At the rev-vdW-DF2 level, S-site I (site 1 of 3) in TiPt4S3Se7 (space group P3m1, #156) (1 in 9) (remark: doubtful: it includes the strain energy of another functional's geometry) shows a substitution energy of 0.84 eV. According to PET-OMAD-S (machine-learned potential), W substituting for Ta in Ta2Nb2Mn (space group I4/mmm) (1 in 10) has a substitution energy of 0.39 eV. At the HSE06 level, Se-site P (site 5 of 6) in ordered Mg0.5Cd0.5Se (space group P3m1, #156) (1 in 24) (remark: doubtful: it includes the strain energy of another functional's geometry) shows a substitution energy of 3.17 eV. According to PET-OMat-S (machine-learned potential), Si-site Ga (next to 2 Hf, 2 Mo and 2 Pt) in HfMoPt4Si6 (space group Pm, #6) (1 in 12) has a substitution energy of 0.55 eV. According to optB86b-vdW, As-site Te in BiAsSe (space group Pnma, #62) (1 in 8) (remark: doubtful: it includes the strain energy of another functional's geometry) has a substitution energy of 0.05 eV. At the HSE06 level, Y-site Ti in YRuCu (space group C2/m, #12) (1 in 12) shows a substitution energy of 0.92 eV. At the MS1 level, Zr-site W in ScZrGa4 (space group F-43m, #216) (1 in 4) (remark: doubtful: it includes the strain energy of another functional's geometry) shows a substitution energy of 2.69 eV. According to r²SCAN+SOC, Ga-site Pb in Rh2Ga2Ge (space group P-3m1, #164) (1 in 12) (remark: doubtful: it includes the strain energy of another functional's geometry) has a substitution energy of 1.05 eV. At the HSE06 level, Ge-site As in CaAu2Ge2 (space group I4/mmm, #139) (1 in 10) shows a substitution energy of -0.14 eV. At the LDA level, O-site Se (site 1 of 3) in calcium metavanadate (space group C2/m, #12) (1 in 36) (remark: doubtful: it includes the strain energy of another functional's geometry) shows a substitution energy of 3.65 eV. At the MS1 level, Ba-site Y in BaCoSi2 (space group Pmmn, #59) (1 in 8) (remark: doubtful: it includes the strain energy of another functional's geometry) shows a substitution energy of -0.37 eV. At the HSE06 level, Ca substituting for La in orthorhombic LaGaO3 (space group Pnma) (1 in 8) (remark: doubtful: it includes the strain energy of another functional's geometry) shows a substitution energy of 4.77 eV. According to r²SCAN, P substituting for Te (next to 1 Al) in LaAlTe2 (space group Pm) (1 in 12) has a substitution energy of 0.86 eV. At the HSE06 level, Lu substituting for La in La2Zr2O7 (space group Fd-3m) (1 in 8) shows a substitution energy of 0.35 eV. According to PBEsol, Pd substituting for Co in MnCo2CSn (space group P4/mmm) (1 in 12) (remark: doubtful) has a substitution energy of 0.77 eV. According to PET-OMAD-S (machine-learned potential), P-site Se (next to 3 Hf and 3 Zr) in ordered Hf0.25Zr0.75Sb0.5P0.5 (space group P3m1, #156) (1 in 8) has a substitution energy of 0.75 eV.